formula, symmetry, case, theory, remark, result
amorphous form of In₂O₃, -, "In atom (bonded to 6 O; to 5 O without the defect; 2.93 Å from the defect) at interstitial H (charge -1; as a hydroxyl; nearest metals In at 2.4 Å, In at 2.5 Å, In at 2.7 Å, In at 2.9 Å and In at 2.9 Å)", LAK on r²SCAN geometries, "such values missed their lab check, which had only other elements; a learned potential made the glass; it may ionize in a larger cell; metals trap two of the electrons, and in HSE06 such forms are almost never as stable as charge +1; includes a lasting rearrangement of the glass", ¹¹⁵In quadrupolar coupling constant C_Q 155 MHz
decomposition of surface-bound MoO₂Cl₂ to surface-bound MoO₂Cl and Cl on Mo(321) with 12.6 coadsorbed NH per nm², -, cell cross-section 1.11 nm^2, rev-vdW-DF2, the saddle has no imaginary mode on a rigid slab, "r(Mo···Cl) of the scissile bond in the transition structure 3.50 Å; transition-state net Bader charge of the adsorbate -1.29 e; ZPE correction to E_a,fwd 0.00 eV"
amorphous In-Ga-Zn oxide (In:Ga:Zn = 1:1:2), -, "Ga atom (neighbours O at 1.89, 1.94, 1.99 and 2.00 Å; H at 1.66 Å; nearest metal Zn at 3.14 Å; 1.66 Å from the defect) at an O vacancy with one H 2.2 Å away (charge -1; as H on metal; the missing O was bonded to 2 Ga and 1 Zn; the metals nearest to the vacant site are Ga at 1.6 Å, Zn at 1.7 Å, Ga at 2.7 Å, Zn at 3.1 Å and Zn at 3.2 Å)", HSE06 ΔSCF on r²SCAN geometries, "not checked against measurements; a learned potential made the glass; metals trap two of the electrons, and in HSE06 such forms are almost never as stable as charge +1; includes a lasting rearrangement of the glass; without the cell's charged background, about 0.2 eV higher per unit of positive charge", Ga 2p core-level shift (CLS) from the mean Ga binding energy in the pristine film -0.16 eV
HfSiO4, I41/amd, "Al on Si's site next to a vacancy of O, charge 0, spin 1/2, about Cs symmetry, nucleus: Al with 3 O at 1.72 Å, part of the defect and with the most spin", DD-PBE0 on HSE06 geometries, the isotropic part lacks core polarization, isotropic component of the aluminum-27 hyperfine interaction 320 MHz; ²⁷Al dipolar hyperfine coupling b (A_∥ = a_iso + 2b) 26.7 MHz
polar Pca2₁ phase of Hf₀.₅Zr₀.₅O₂ with 6.25 cat.% Mg and compensating vacancies on 3.12% of O sites, -, "(111) film, +2% biaxial strain, Hf₁₅Zr₁₅Mg₂O₆₂ SQS cell, homogeneous polarization switching via the tetragonal phase", HSE06 on r²SCAN+rVV10 geometries, not checked against measurements; the tetragonal structure is distorted, barrier height for polarization switching 19.0 meV per formula unit
amorphous form of Ga₂O₃, -, "O atom (neighbours Ga at 1.86 Å (which has 5 O), Ga at 1.88 Å (4 O), Ga at 2.01 Å (4 O); 2.1 Å from the defect) at an O vacancy (charge +2; the missing O was bonded to 3 Ga; nearest metals Ga at 1.9 Å, Ga at 2.2 Å, Ga at 2.9 Å, Ga at 3.0 Å and Ga at 3.2 Å), convolved with a 1 eV broadening function, energies calibrated on the observed peak of ZnO", r²SCAN with a full core hole, such values missed their lab check; a learned potential made the glass; includes a lasting rearrangement of the glass, 5th peak energy in O K-XANES (of 5 peaks) 542.8 eV
amorphous SiO2 with 4.1 OH per nm², -, "band of the umbrella of CH3 bonded to C (mixed with the bend of CH bonded to two C and Ru; C-C stretch of CH bonded to two C and Ru; one mode per cell) at the reacting site before the step O-H* + O-Ru(EtCp)* → (O)2Ru* + EtCpH (earlier: Ru(EtCp)(dmpd) binds at O-H and loses dmpd as Hdmpd; dmpd = 2,4-dimethylpentadienyl), 1.5 nm² cell", r²SCAN+rVV10, "not checked against measurements; one small patch, and a learned potential made the glass", infrared intensity per cell for polarization perpendicular to the surface 0.0 km/mol
H transfer from adsorbed C₂H₂ to the Mo/Si-terminated tetragonal MoSi₂(110) surface to give CHC* and H*, -, -, r²SCAN+rVV10//rev-vdW-DF2, not checked against measurements, reaction energy with each species adsorbed separately 1.11 eV